{"compound": "monoclinic HfO2", "space_group": "P21/c", "system": "F on O's site next to Ti on Hf's site, charge 0, spin 1/2, on the O site with 3 Hf at a mean 2.08 Å, about C1 symmetry, nucleus: Hf with 7 O at 2.05 to 2.26 Å, 3.57 Å from the atom with the most spin", "method": "DD-PBE0 on HSE06 geometries", "net spin on the atom (in its Voronoi cell) [electrons]": 0.001}
{"compound": "4H-SiC", "system": "As_Si-Si_C, 4H polytype, charge 0, spin 1/2, on the hexagonal site of C and the quasi-cubic site of Si, about Cs symmetry, nucleus: Si with 4 C at 1.86 to 1.89 Å, 2.81 Å from the atom with the most spin, mean of 2 alike", "method": "r2SCAN on HSE06 geometries", "remark": "this charge is never the stable one", "net spin on the atom (in its Voronoi cell) [electrons]": 0.022}